Computed values

HSE12s run on orthorhombic Ca2LaIr(110) surface (Pnma), 8.9 Å thick film finished: computed band gap = 0.00 eV
DD-PBE0 run on Cs2CaCd2O4 (C2/m) finished: computed widest gap near the Fermi level = 3.579 eV, computed gap between filled and empty levels = 3.579 eV
optB88-vdW run on Pd2AsTe, (11-20) slab, about 8 Å thick, with selenium in place of the outermost tellurium finished: work function = 5.13 eV
hybrid DFT (HSE06) run on anti-Th3P4-type Gd4Sb3, P substituting for Sb, on 1 of 12 sublattice sites finished: density of states within about 0.4 eV of the Fermi level = 0.290 states/eV per atom, spin polarisation near the Fermi level = 57.42 %, net spin moment of the cell = 124 μB, largest spin moment on one atom = 7.484 μB
hybrid DFT (HSE06) run on trigonal HfTi3C2 (P-3m1), neutral Ti antisite on the Hf site, 36 atoms per supercell, pure elements as reference (remark: doubtful: it includes the strain energy of another functional's geometry) finished: formation energy = 0.04 eV
hybrid DFT (HSE06) run on YPd2Sn2 (P4/nmm), (100) surface, 4.4 Å film (remark: doubtful: it includes the strain energy of another functional's geometry) finished: surface energy = 0.90 J/m²
EV93 run on monoclinic Sn3Ge7Si6 (Cm), neutral missing Sn atom (site 3 of 3), 32-atom supercell finished: density of states within about 0.4 eV of the Fermi level = 0.131 states/eV per atom
r2SCANh run on chalcopyrite AgGaS2 (I-42d), Lu substituting for Ag, on 1 of 10 sublattice sites finished: computed widest gap near the Fermi level = 1.774 eV, computed gap between filled and empty levels = 0.000 eV [experiment: undoped AgGaS2 (I-42d): band gap = 2.62 eV (298 K)]
DFT-PBEsol run on tetragonal V3Cr (P4/mmm) finished: lattice constant a = 2.911 Å, lattice constant c = 5.864 Å, density = 6.845 g/cm³, mean distance to the nearest neighbour = 2.513 Å, mean distance from V to its 8 nearest neighbours = 2.537 Å
r2SCAN+SOC run on rhombohedral Cu4GaTe5 (R3m) finished: density of states within about 0.2 eV of the Fermi level = 0.535 states/eV per atom
AM05 run on monoclinic Rb2TiBr4I2 (C2/m) (remark: doubtful) finished: mean electron effective mass = 1.89 electron masses
rev-vdW-DF2 run on tetragonal FeMoO4Cl (P4/nmm), isolated sheet, 1-layer slab (remark: not the ground state) finished: ionization potential = 7.68 eV
DFT (r2SCAN) run on trigonal NaLiBe2As2 (P-3m1) finished: lattice constant a = 3.787 Å, lattice constant c = 8.245 Å
r2SCAN+rVV10 run on hexagonal PdAu6Sn (P-6m2), Al substituting for Sn, on 1 of 6 sublattice sites finished: density of states within about 0.4 eV of the Fermi level = 0.315 states/eV per atom
DFT (r2SCAN) run on rhombohedral Zr2Ta3C5 (R-3m) finished: density of states within about 0.4 eV of the Fermi level = 0.264 states/eV per atom
BLYP run on ReOF2, isolated sheet finished: computed gap between filled and empty levels = 0.000 eV